MgSnF6 (R-3): theory against experiment

Lattice constant c. Experiment gives 13.58 Å (LiSbF6 type). Calculations give 13.69 Å with HSE06 hybrid DFT and 13.75 Å with r2SCAN meta-GGA.

Lattice constant a. Experiment gives 5.31 Å (LiSbF6 type). Calculations give 5.432 Å with HSE06 hybrid DFT.